* surface-fluorinated α-Al₂O₃(0001), 10.2 F nm⁻², reaction Al* + 3 F* + 3 Zn(C2H5)2(g) → Al vacancy + Al(C2H5)3(g) + 3 ZnF(C2H5)(g) at a top Al atom (originally bonded to 3 F and 3 O), in a rebuilt form of the surface, 1.37 nm² cell: HSE06-D3(BJ)//r2SCAN+rVV10 (remark: r2SCAN+rVV10 missed its lab check on which materials etch; the starting site has a lower form; the surface has many rebuilt forms, and lower ones may exist) overall reaction energy per atom removed 6.76 eV
* α-AlF₃(011̄2) with an added AlF₃ monomer, reaction Al* + 3 F* + 3 HCl(g) → AlCl3(g) + 3 HF(g) at the added Al atom (originally bonded to 5 F), 1.92 nm² cell: ωB97M-V//r2SCAN+rVV10 (remark: r2SCAN+rVV10 missed its lab check on which materials etch) overall reaction energy per atom removed 3.97 eV